RbKSe2O8F2 (space group No. 1) was studied in SevenNet-l3i5 (machine-learned potential), where its transverse speed of sound in a polycrystal equals 1.341 km/s and its elastic Debye temperature equals 170.6 K.
Hg3ZnBa8As2P6 (space group No. 1) was studied in SevenNet-0 (machine-learned potential) (remark: doubtful: it relaxed to a cell whose proportions differ from the given one's by over 8%), where its transverse speed of sound in a polycrystal equals 1.626 km/s and its elastic Debye temperature equals 169.6 K.
Within SevenNet-0 (machine-learned potential), Mn4Co8PbSb3 (space group Pm-3m) is found to have a transverse speed of sound in a polycrystal of 1.471 km/s and an elastic Debye temperature of 208.5 K.
Ag2TlInS4 (silver thallium indium sulfide) (space group No. 82) was studied in BEEF-vdW, where its transverse speed of sound in a polycrystal equals 1.577 km/s and its elastic Debye temperature equals 177.2 K.
Within MACE-MPA-0 (machine-learned potential), La4Pd3PtSi4 (lanthanum palladium platinum silicide) (space group No. 5) is found to have a transverse speed of sound in a polycrystal of 1.860 km/s and an elastic Debye temperature of 220.2 K.
Within PBEsol, Sr5BaN3H3 (space group No. 157) is found to have a transverse speed of sound in a polycrystal of 2.350 km/s and an elastic Debye temperature of 288.7 K.
Within PET-MAD-S 1.6 (machine-learned potential), Nb4Rh4As3P (space group Pm) is found to have a transverse speed of sound in a polycrystal of 2.624 km/s and an elastic Debye temperature of 355.4 K.
Within PBEsol, Pd5AuCu4 intermetallic (space group No. 38) is found to have a transverse speed of sound in a polycrystal of 2.096 km/s and an elastic Debye temperature of 295.2 K.
AuCu3 intermetallic (space group No. 47) was studied in PBEsol, where its transverse speed of sound in a polycrystal equals 1.905 km/s and its elastic Debye temperature equals 273.2 K. In the lab, AuCu3 (ordered L1_2, Pm-3m) shows a Debye temperature of 285 K (calorimetric).
Within SevenNet-0 (machine-learned potential), Sr3Ba3S2Te2Se2 (space group No. 10) is found to have a transverse speed of sound in a polycrystal of 2.071 km/s and an elastic Debye temperature of 208.8 K.
Sc2Al2Na4Te5Se3 (space group No. 8) was studied in PET-OMat-S (machine-learned potential), where its transverse speed of sound in a polycrystal equals 2.110 km/s and its elastic Debye temperature equals 233.9 K.
Within PET-OMat-S (machine-learned potential), Mo4AsP7 (space group No. 1) is found to have a transverse speed of sound in a polycrystal of 4.099 km/s and an elastic Debye temperature of 547.9 K.
CsRbAg6Te2S2 (space group Cm) was studied in MACE-MPA-0 (machine-learned potential), where its transverse speed of sound in a polycrystal equals 1.167 km/s and its elastic Debye temperature equals 117.8 K.
In2Ag2STe2Se (space group No. 5) was studied in PBEsol, where its transverse speed of sound in a polycrystal equals 1.555 km/s and its elastic Debye temperature equals 169.7 K.
CsBeCl3 (cesium beryllium chloride) (space group No. 12) was studied in PBEsol, where its transverse speed of sound in a polycrystal equals 1.371 km/s and its elastic Debye temperature equals 150.8 K.
Within EAM (force field), CoPt3Cu5 intermetallic (space group No. 42) is found to have a transverse speed of sound in a polycrystal of 1.840 km/s and an elastic Debye temperature of 268.5 K.
Within MACE-MPA-0 (machine-learned potential), Cs2K3NaI6 (cesium potassium sodium iodide) (space group No. 8) is found to have a transverse speed of sound in a polycrystal of 1.222 km/s and an elastic Debye temperature of 111.7 K.
Within r2SCAN, La6AgAu3 intermetallic (space group No. 38) is found to have a transverse speed of sound in a polycrystal of 1.436 km/s and an elastic Debye temperature of 155.4 K.
Sn2Ca2Ba2As3P (space group No. 8) was studied in MACE-MPA-0 (machine-learned potential), where its transverse speed of sound in a polycrystal equals 1.906 km/s and its elastic Debye temperature equals 202.9 K.
Within PBEsol, ZnGa2SeTe3 (space group P1) is found to have a transverse speed of sound in a polycrystal of 1.975 km/s and an elastic Debye temperature of 214.6 K.
Within r2SCAN, Rb8Na4BiAs3 (rubidium sodium bismuth arsenide) (space group No. 44) is found to have a transverse speed of sound in a polycrystal of 1.607 km/s and an elastic Debye temperature of 158.2 K.
InPd4Bi2Sb (indium palladium bismuth antimonide) (space group No. 44) was studied in r2SCAN, where its transverse speed of sound in a polycrystal equals 1.582 km/s and its elastic Debye temperature equals 191.6 K.
Ba3SrTa4Ir4 intermetallic (space group No. 107) was studied in PET-MAD-S 1.6 (machine-learned potential), where its transverse speed of sound in a polycrystal equals 1.690 km/s and its elastic Debye temperature equals 183.3 K.
Zr4Pt2NiPd intermetallic (space group No. 6) was studied in r2SCAN, where its transverse speed of sound in a polycrystal equals 2.007 km/s and its elastic Debye temperature equals 255.0 K.
HfZr5Au2N2 (space group I4/mmm) was studied in PBEsol, where its transverse speed of sound in a polycrystal equals 2.813 km/s and its elastic Debye temperature equals 363.3 K.
Fe13In2Ga intermetallic (space group No. 38) was studied in PET-OMat-S (machine-learned potential), where its transverse speed of sound in a polycrystal equals 2.445 km/s and its elastic Debye temperature equals 347.5 K.
MnCu4TeSe3 (space group No. 8) was studied in PET-OMat-S (machine-learned potential), where its transverse speed of sound in a polycrystal equals 1.784 km/s and its elastic Debye temperature equals 217.6 K.
Within SevenNet-0 (machine-learned potential), Mo2TaHfZr4C8 (space group No. 12) is found to have a transverse speed of sound in a polycrystal of 3.675 km/s and an elastic Debye temperature of 532.4 K.
Within MEAM (force field), MnFe2Co2 intermetallic (space group No. 2) is found to have a transverse speed of sound in a polycrystal of 2.837 km/s and an elastic Debye temperature of 419.5 K.
Within PBEsol, GdCuGe (space group P63/mmc) is found to have a transverse speed of sound in a polycrystal of 2.630 km/s and an elastic Debye temperature of 325.8 K.
Within PET-OMat-S+D3(BJ) (machine-learned potential), CsRb3Sn4Bi4 intermetallic (space group No. 8) is found to have a transverse speed of sound in a polycrystal of 1.302 km/s and an elastic Debye temperature of 125.5 K.
Within PBEsol, SrS6 (strontium sulfide) (space group No. 15) is found to have a transverse speed of sound in a polycrystal of 1.881 km/s and an elastic Debye temperature of 213.1 K.